Simulation summary

r2SCAN ΔSCF on r2SCAN+rVV10 geometries predicts that an Al atom (in CH3Al; bonded to C, and to 2 O of the surface) of the adsorbed product of the step O-AlMe2* + H → O-AlMe* + CH4 (earlier: AlMe3 monomer binds at O-H and loses Me as CH4) on hydroxylated α-cristobalite SiO2(101) (single silanols, 4.9 OH/nm²) (surface coverage 0.61 nm⁻²) (remark: not checked against measurements; the product may have lower forms) has a ΔBE(Al 2p3/2) vs. Al bonded to 3 C in AlMe3(g) of 0.14 eV, an initial-state part of the Al 2p3/2 shift (relative to Al bonded to 3 C in gaseous AlMe3) of 1.02 eV and a final-state (screening) part of the Al 2p3/2 shift (relative to Al bonded to 3 C in gaseous AlMe3) of -0.88 eV.
PBEsol ΔSCF on r2SCAN+rVV10 geometries gives a surface Al atom (bonded to 3 O, and to C of the adsorbate; 0.4 Å above the adsorbate-free surface's top heavy atom; one of 2 alike) beside intact adsorbed AlMe2Cl on bare α-Al2O3(0001) (coverage 0.73 per nm²) (remark: its lab check passed, but had no case like this) an Al 2p3/2 relative binding energy (substrate line set to zero) of 0.32 eV.
PBEsol ΔSCF on r2SCAN+rVV10 geometries gives a surface Al atom (bonded to 3 N, and to O of the adsorbate; level with the adsorbate-free surface's top heavy atom) beside intact adsorbed HCOOH on bare AlN(10-10) (coverage 1.08 per nm²) (remark: its lab check passed, but had no case like this; at best metastable, as a reacted form is lower) an Al 2p3/2 relative binding energy (substrate line set to zero) of 0.50 eV.
RPBE ΔSCF on r2SCAN+rVV10 geometries gives a surface Al atom (bonded to 6 Ni and 2 Al, and to Cl of the adsorbate; 0.2 Å above the adsorbate-free surface's top heavy atom; one of 4 alike) beside intact adsorbed MoCl5 on clean NiAl(110) slab (surface coverage 1.08 nm⁻²) (remark: its lab check passed, but had no case like this; may be in another magnetic state) an Al 2p3/2 relative binding energy (substrate line set to zero) of -0.14 eV.
RPBE ΔSCF on r2SCAN+rVV10 geometries predicts that a surface Al atom (bonded to 6 Ru and 3 Al, and to C of the adsorbate; level with the adsorbate-free surface's top heavy atom) beside reacted CF (split into C (on Al and Ru) and F (on Al and Ru)) on bare RuAl(110) (coverage 1.00 per nm²) (remark: its lab check passed, but had no case like this; other products may be lower) has an Al 2p3/2 relative binding energy (substrate line set to zero) of 0.51 eV.
PBEsol ΔSCF on r2SCAN+rVV10 geometries gives an Al atom (bonded to 3 O) of gaseous triethoxoaluminium (Al(OEt)3) (single molecule in vacuum) (remark: its lab check passed, but lacked some of these elements) an Al 2p3/2 binding energy shift relative to Al bonded to 3 Cl in gas-phase AlCl3 of -2.53 eV.